DFT results

r2SCAN gives ordered SnSe<sub>0.8</sub>Te<sub>0.2</sub> [Immm] (fixed Pb<sub>5</sub>Se<sub>4</sub>Te cell) a mean distance to the nearest neighbour of 3.086 Å and a mean distance from the Sn site to its 6 nearest neighbours of 3.127 Å.

r2SCAN gives Ca<sub>2</sub>Ta<sub>2</sub>O<sub>7</sub> [Fd-3m] ((001) biaxial strain, ε = -1%) a computed smallest direct gap of 2.697 eV.

HSE06 predicts that VNi<sub>2</sub>Se<sub>6</sub> [C2/m] (fixed VNi<sub>2</sub>Te<sub>6</sub> cell) (remark: doubtful: the cells may be in different spin or electronic states, so their differences needn't come from the stated change) has a density of states within about 0.2 eV of the Fermi level of 0.245 states/eV per atom and a spin polarisation near the Fermi level of 72.79 %.

HSEsol predicts that TaMnAl<sub>2</sub> [P4/mmm] (remark: doubtful: it relaxed to a cell whose proportions differ from the given one's by over 8%) has a density of states within about 0.2 eV of the Fermi level of 0.346 states/eV per atom, a spin polarisation near the Fermi level of -35.40 %, a shear modulus (Hill average) of 76.48 GPa, a Young's modulus (Hill average) of 188.7 GPa, an elastic constant C11 of 296.5 GPa and an elastic constant C12 of 12.90 GPa.

PBEsol gives Ta2Ir5Co [Amm2] an energy of formation of -0.60 eV/atom.

HSE06 predicts that TiPt<sub>2</sub>Al [P4/mmm] ((001) biaxial strain, ε<sub>∥</sub> = -3%, ε<sub>⊥</sub> = 0) has a computed band gap of 0.00 eV.

rev-vdW-DF2 gives WMo<sub>2</sub>S<sub>2</sub>Se<sub>4</sub> [Cm] (remark: doubtful) a mean electron mass of 0.61 m_e.

BEEF-vdW gives HfCoGe [Pnma] (+1.5% strain applied along the [010] axis) a density of states within about 0.4 eV of the Fermi level of 0.748 states/eV per atom, an energy relative to the unstrained cell of 1.777 meV/atom and a uniaxial stress, positive in tension of 2.372 GPa.

DD-RSH-CAM+SOC predicts that C<sub>22</sub>H<sub>12</sub>Se<sub>4</sub> [P-1] (fixed C<sub>22</sub>H<sub>12</sub>S<sub>4</sub> cell) has a computed band gap of 2.67 eV.

rVV10 predicts that HfMn<sub>2</sub>Ga<sub>5</sub> [I4/mmm] (spin polarisation off) has a density of states within about 0.4 eV of the Fermi level of 1.106 states/eV per atom.

PBEsol gives LaCuO3 [R-3c] (-2% uniaxial strain along [0001]) a density of states within about 0.2 eV of the Fermi level of 0.272 states/eV per atom, an energy relative to the unstrained cell of 3.003 meV/atom and a uniaxial stress, positive in tension of -4.042 GPa.

r2SCAN gives hcp Al [P6<sub>3</sub>/mmc] (under an applied pressure of 5 GPa) a computed band gap of 0.00 eV. In experiments on Al (phase not stated) at ambient pressure, the band gap is 0 eV (a metal, no gap).

EAM (force field) gives Fe<sub>5</sub>Co<sub>2</sub>Ni [Cmm2] (+1% strain applied along the [100] axis) an energy relative to the unstrained cell of 0.267 meV/atom and a uniaxial stress, positive in tension of 0.754 GPa.

HSE06 gives ordered InAs<sub>0.875</sub>Sb<sub>0.125</sub> [R3] (+3% strain applied along the [11-20] axis) a computed smallest direct gap of 0.306 eV.

HSE06 gives LaMnAl6 [P4/mmm] (spins alternating (100) planes) a computed band gap of 0.00 eV.

MACE-MPA-0 (machine-learned potential) gives ZnLa<sub>2</sub>C<sub>2</sub> [I4/mmm] a bulk modulus of 75 GPa.

r2SCAN predicts that Nb2TiMo [P4/mmm] (+1% uniaxial strain along [001]) has a lattice constant a of 3.204 Å, a lattice constant c of 6.694 Å, a density of 7.966 g/cm³, a mean distance to the nearest neighbour of 2.789 Å, a shortest distance from Ti to its first shell of neighbours of 2.875 Å and a longest distance from Ti to its first shell of neighbours of 3.347 Å.

AM05 predicts that Pt<sub>5</sub>Ni<sub>2</sub> [I4/mmm] has a net moment of 0.23 μB/atom.

rev-vdW-DF2 gives InGaS<sub>3</sub> [Cmc2<sub>1</sub>] (-0.5% strain applied along the [001] axis) a mean electron mass of 0.19 m_e.

HSE06 predicts that CdHg<sub>2</sub>ZnS<sub>4</sub> [Ama2] has a volume of 24.3 Å³/atom.

HSE06 gives Zr<sub>2</sub>CoNiSi<sub>2</sub> [C2/m] a computed band gap of 0.00 eV.

PET-MAD-S 1.6 (machine-learned potential) predicts that BaSrAg<sub>2</sub>Au<sub>2</sub>Sn<sub>2</sub>Se<sub>8</sub> [P2] ((001) biaxial strain, ε = +1%) has an energy relative to the unstrained cell of 0.707 meV/atom and a mean in-plane stress, positive in tension of 0.412 GPa.

r2SCAN gives Nb<sub>4</sub>B<sub>2</sub>PtSe [P-6m2] a density of states within about 0.2 eV of the Fermi level of 0.445 states/eV per atom.

r2SCAN predicts that CaZnOTe [P6<sub>3</sub>mc] has a volume of 21.5 Å³/atom.